First-principles data

According to r²SCAN+U+rVV10, Pb2TiO3 (Cm, no. 8) has a cell volume per atom of 15.7 A^3/atom.